Simulation summary

| Formula | Case | Theory | Remark | Result |
|---|---|---|---|---|
| amorphous InGaO_x (In/Ga = 3/1) | O atom (neighbours Ga at 1.89 Å (which has 4 O), Ga at 1.97 Å (4 O), In at 2.23 Å (6 O), In at 2.43 Å (5 O); 3.97 Å from the defect) at an O vacancy (charge +2; the missing O was bonded to 2 In and 2 Ga; nearest metals Ga at 2.0 Å, Ga at 2.1 Å, In at 2.6 Å, In at 2.7 Å and In at 3.6 Å), 1 eV broadening, energy scale calibrated to ZnO's measured peak | LAK with a full core hole on r2SCAN geometries | not checked against measurements; a learned potential made the glass | O K-edge XAS peak cross-section (1st of 2 peaks) 1.31 Mb; O K-edge absorption cross section at the 2nd of 2 peaks 0.64 Mb |
| CF2C(O)CC(CF3)O on Al/Cu-terminated θ-CuAl2(101) | - | RPBE//rev-vdW-DF2 | the same calculation in rev-vdW-DF2 missed its lab check | formation energy w.r.t. H2O(g) + CH4(g) + HF(g) + H2(g) 11.08 eV |
| monoclinic HfO2(-111):S (5.3 S per nm² in place of O, initially bare) | recoil ejection of HfS from the surface, kick along the outward normal to the group HfS as a whole with ligands that it shared with its neighbours, which has 3 Hf-O, 2 Hf-S and 1 S-Hf bonds to the surface and whose Hf lies 1.44 Å below the highest atom, 1.31 nm² cell at 0 K | RPBE on r2SCAN geometries | not checked against measurements | energy cost of removing a neutral HfS group with both fragment and surface held rigid 12.46 eV |
| AlN (aluminum nitride) | Ca_Al–H_i center, in its lowest form at each charge | HSE06 | not checked against measurements | trace of the relaxation volume tensor for q = +1, E_F at the VBM 13.9 Å³; trace of the relaxation volume tensor for q = +1, E_F at the CBM 20.9 Å³; ∂E^f/∂ε_biax, (001) plane, tensile ε > 0, q = +1, E_F = VBM -201 meV/%; minimum ∂E_form/∂ε over orientations, uniaxial tension along [100] with lateral relaxation, charge state +1, Fermi level at E_v -72 meV/%; max. dE_f/dε over orientations (uniaxial stress ∥ [100], tensile ε > 0, q = +1, E_F = E_VBM) -71 meV/% |